We ran G0W0 from r2SCAN on Bi2Mg2Ca (space group P-3m1, No. 164) and found that its complexity factor of the holes by G0W0 is 0.9, its hole mass by G0W0, in the lightest direction is 0.14 mₑ, its hole mass by G0W0, in the heaviest direction is 0.53 mₑ, its assured complexity factor of the holes by G0W0 is 0.9 and its assured density-of-states mass of the holes by G0W0 is 0.26 mₑ.
We ran G0W0 from r2SCAN on GaAl3As4 (space group P-43m) and found that its complexity factor of the holes by G0W0 is 2.1, its hole mass by G0W0, in the lightest direction is 0.52 mₑ, its hole mass by G0W0, in the heaviest direction is 0.52 mₑ, its assured complexity factor of the holes by G0W0 is 2.1 and its assured density-of-states mass of the holes by G0W0 is 0.85 mₑ.
We ran G0W0 from r2SCAN on MgO (space group Fm-3m) and found that its complexity factor of the holes by G0W0 is 2.0, its hole mass by G0W0, in the lightest direction is 2.26 mₑ, its hole mass by G0W0, in the heaviest direction is 2.26 mₑ, its assured complexity factor of the holes by G0W0 is 2.0 and its assured density-of-states mass of the holes by G0W0 is 3.54 mₑ.
When Bi2Ca2Sr2O (space group I4/mmm, No. 139) is calculated with G0W0 from r2SCAN, the complexity factor of the holes by G0W0 is 1.4, the hole mass by G0W0, in the lightest direction is 0.19 mₑ, the hole mass by G0W0, in the heaviest direction is 1.45 mₑ, the assured complexity factor of the holes by G0W0 is 1.4 and the assured density-of-states mass of the holes by G0W0 is 0.34 mₑ.
We ran G0W0 from r2SCAN on CdGaON (space group Pca21) and found that its complexity factor of the holes by G0W0 is 2.0, its hole mass by G0W0, in the lightest direction is 0.78 mₑ, its hole mass by G0W0, in the heaviest direction is 3.67 mₑ, its assured complexity factor of the holes by G0W0 is 2.0 and its assured density-of-states mass of the holes by G0W0 is 1.89 mₑ.
When geikielite (MgTiO3) (space group R-3) is calculated with G0W0 from r2SCAN, the complexity factor of the holes by G0W0 is 7.7, the hole mass by G0W0, in the lightest direction is 3.80 mₑ, the hole mass by G0W0, in the heaviest direction is 4.78 mₑ, the assured complexity factor of the holes by G0W0 is 3.3 and the assured density-of-states mass of the holes by G0W0 is 9.43 mₑ.